Computed values

Within PBEsol ΔSCF on r2SCAN+rVV10 geometries, an N atom (bonded to 2 C and Al; accepting an H bond from O; one of 2 alike) of intact adsorbed Al(NMe2)3 on α-cristobalite SiO₂(101) surface with 4.9 single silanol groups per nm² (coverage 0.61 per nm²) (remark: its lab check passed, but had no case like this; at best metastable, as a reacted form is lower) is found to have a N 1s BE (vs. E_vac of the adsorbate-free surface, one-point calibration to experiment) of 403.71 eV.